trigonal intermetallic Au2Ga2Sn in P-3m1 / DFT-PBEsol / near-Fermi-level density of states (DOS, window half-width ≈ 0.2 eV): 0.408 states/eV per atom / orientationally averaged unscreened plasma frequency: 8.206 eV / basal-plane Drude plasma energy ħω_p: 8.297 eV / Drude plasma energy ħω_p along the c axis: 8.021 eV / ⟨ρλ⟩ (orientational average): 8.629 10⁻¹⁶ Ω m² / basal-plane resistivity scaling figure of merit (ρ_0λ): 8.505 10⁻¹⁶ Ω m²
monoclinic Ru5Ge (ruthenium germanide) in P2/m, +2% [010] uniaxial strain, lateral dimensions fixed / DFT-PBEsol (remark: doubtful: it relaxed to a cell whose proportions differ from the given one's by over 8%; without LO-TO splitting) / maximum zone-center phonon frequency (no LO-TO splitting): 241 cm^-1
hexagonal intermetallic NiSn in P6_3/mmc / optB86b-vdW / formation energy from the elements: -0.3 eV per atom [experiment: NiSn (phase not stated): formation enthalpy -62.7 kJ/mol, or -0.325 eV/atom (298 K)]
trigonal Ga3Al3P2Sb4 in P3m1, +1.5% [11-20] uniaxial strain, lateral dimensions fixed / DFT-PBEsol / E_strain: 1.723 meV per atom / uniaxial normal stress (compression negative): 1.474 GPa
orthorhombic intermetallic Sc2ZnAl3 in Pmm2 / r2SCAN+SOC / near-Fermi-level density of states (DOS, window half-width ≈ 0.2 eV): 0.433 states/eV per atom
orthorhombic WSi2C3 in Imm2 / DFT-PBEsol / near-Fermi-level density of states (DOS, window half-width ≈ 0.2 eV): 0.484 states/eV per atom
Ca2MgZn3 in R-3m / r2SCAN+D3(BJ)-ATM / calculated band-gap energy: 0.0 eV
hexagonal AuAlS2 (gold aluminum sulfide) in P6_3/mmc / PBEsol+D3(BJ) / formation energy from the elements: -0.8 eV per atom
rhombohedral ZrTe2 (zirconium telluride) in R-3m, under uniaxial strain of +1.2% in the [11-20] direction / HSE06+D3(BJ) (remark: without LO-TO splitting) / maximum zone-center phonon frequency (no LO-TO splitting): 233 cm^-1
Hf2TiSnC4 in P3m1 / DFT-r2SCAN (remark: doubtful) / hole eff. mass (directional harmonic avg.): 0.491 m₀
monoclinic Pb2ZnO2Cl2 in C2/m / DFT (LDA) / volume per atom: 19 Å^3/atom
tetragonal intermetallic Zr3TiAg2Cu2 in I4mm / EAM (force field) / G_Hill: 31.29 GPa / VRH Young's modulus: 85.51 GPa / maximum zone-centre phonon frequency ω_max of the modelled cell: 229.1 cm^-1 / E_mix (ref. Ti2AgCu and Zr2AgCu, both P4mm): -16.24 meV per atom / isotropic Poisson ratio (VRH): 0.366 / longitudinal sound velocity v_l (polycrystalline): 4.401 km/s
orthorhombic GeSSe in I2_12_12_1 / DFT-PBEsol (remark: doubtful) / hole eff. mass (directional harmonic avg.): 0.481 m₀
triclinic KLa2TaS4O2 in P-1 / DFT-PBEsol / Debye temperature Θ_D from the average sound velocity: 268.6 K
tetragonal Al6As5Sb in P-4m2 / r2SCAN+D3(BJ)-ATM (remark: doubtful) / hole eff. mass (directional harmonic avg.): 0.303 m₀
tetragonal SrRuO3 (strontium ruthenium oxide) in I4/mcm, +0.5% biaxial strain parallel to (110) / DFT-r2SCAN / out-of-plane strain normal to (110): -0.320 %